Simulation summary

r2SCAN+rVV10 predicts that sillenite Bi12GeO20(100) covered by cubic Xe(100) has a work of separation of 0.164 J/m², a shortest distance across of 3.44 Å and an interface dipole of -0.184 eV. r2SCAN+rVV10 gives Fm-3m Li2Te(111) on F-43m CdTe(111)A, fit 3 a work of separation of 0.539 J/m², a shortest distance across of 2.78 Å and an interface dipole of -1.02 eV. r2SCAN+rVV10 predicts that cubic LiCl(100) covered by trigonal Sc2C(01-11) (remark: this method failed a lab check: work of separation) has a work of separation of 0.450 J/m². r2SCAN+rVV10 predicts that rhombohedral CuRhO2(01-12) covered by cubic CsF(100) has a work of separation of 0.751 J/m², a shortest distance across of 2.10 Å and an interface dipole of -2.48 eV. r2SCAN+rVV10 predicts that orthorhombic BaCO3(101) covered by rock-salt KF(100) has a work of separation of 0.466 J/m², a shortest distance across of 2.59 Å and an interface dipole of -0.335 eV. r2SCAN+rVV10 predicts that hexagonal GaN(0001)A covered by orthorhombic Hf3AlN(001), fit 3 (remark: this method failed a lab check: work of separation) has a work of separation of 3.89 J/m². r2SCAN+rVV10 gives Ni(001) on SrMoO4(112) (scheelite structure) (remark: this method failed a lab check: a work of adhesion's change between two substrates) a work of separation of 1.11 J/m², a work of adhesion (at most twice the metal's surface energy) of 1.11 J/m² and a contact angle of 128 degrees. r2SCAN+rVV10 gives rhombohedral NaErS2(10-14) covered by rock-salt LiF(100) a work of separation of 0.428 J/m², a shortest distance across of 2.38 Å and an interface dipole of -1.37 eV. r2SCAN+rVV10 predicts that tetragonal AlGaAs2(100) [zincblende (110)] covered by cubic MgAl2O4(110), fit 2 has a work of separation of 1.60 J/m², a shortest distance across of 1.80 Å and an interface dipole of -1.51 eV. r2SCAN+rVV10 gives cubic CaO(100) covered by cubic FeRh(100) (remark: this method failed a lab check: work of separation) a work of separation of 1.10 J/m². r2SCAN+rVV10 predicts that TiN(001) (rock salt structure) covered by V(110) has a work of separation of 3.58 J/m², a work of adhesion (at most twice the metal's surface energy) of 3.58 J/m², a contact angle of 77.0 degrees and a spacing of 1.89 Å. r2SCAN+rVV10 predicts that cubic SrS(100) covered by tetragonal Sn(110), fit 2 (remark: this method failed a lab check: work of separation) has a work of separation of 0.423 J/m². r2SCAN+rVV10 predicts that orthorhombic Sr3Sn2O7(100) covered by tetragonal BaTiO3(100) has a work of separation of 2.94 J/m², a shortest distance across of 1.92 Å and an interface dipole of 2.43 eV. r2SCAN+rVV10 gives CaTiO3(100) (orthorhombic perovskite structure) covered by W(110) (remark: this method failed a lab check: a work of adhesion's change between two substrates) a work of separation of 2.03 J/m², a work of adhesion (at most twice the metal's surface energy) of 2.03 J/m² and a contact angle of 119 degrees. r2SCAN+rVV10 gives orthorhombic SrCO3(101) covered by hexagonal AlN(11-20) a work of separation of 1.06 J/m², a shortest distance across of 1.93 Å and an interface dipole of 2.15 eV. r2SCAN+rVV10 gives P-6m2 ZrTe(10-10) on Fm-3m MgO(100) (remark: this method failed a lab check: work of separation) a work of separation of 0.341 J/m². r2SCAN+rVV10 gives WC-type MoP(0001) covered by trigonal Ta2C(01-11) a work of separation of 5.45 J/m², a shortest distance across of 2.23 Å and a contact potential of 0.325 eV. r2SCAN+rVV10 gives hexagonal MgB2(10-11) covered by hexagonal Mg(0001), fit 2 a work of separation of 1.60 J/m², a shortest distance across of 2.31 Å and a contact potential of 0.300 eV. r2SCAN+rVV10 gives cubic ZnGa2O4(111) covered by hexagonal InN(10-10), fit 2 a work of separation of 2.41 J/m², a shortest distance across of 1.91 Å and an interface dipole of 1.32 eV. r2SCAN+rVV10 predicts that orthorhombic SrHfO3(001) covered by cubic Co2MnSi(110) (remark: this method failed a lab check: work of separation) has a work of separation of 1.55 J/m². r2SCAN+rVV10 gives tetragonal WSi2(001) covered by hexagonal WC(10-10) a work of separation of 3.63 J/m², a shortest distance across of 1.83 Å and a contact potential of 0.836 eV. r2SCAN+rVV10 gives tetragonal Zn3P2(100) covered by cubic CdS(110), fit 2 a work of separation of 1.33 J/m², a shortest distance across of 2.30 Å and an interface dipole of -0.0171 eV. r2SCAN+rVV10 predicts that C15 HfMo2(111) covered by hexagonal ZrB2(0001), fit 3 has a work of separation of 8.61 J/m², a shortest distance across of 2.35 Å and a contact potential of 2.48 eV. r2SCAN+rVV10 gives tetragonal CuGaSe2(110) covered by cubic CuBr(110) a work of separation of 0.648 J/m², a shortest distance across of 2.31 Å and an interface dipole of 0.0246 eV.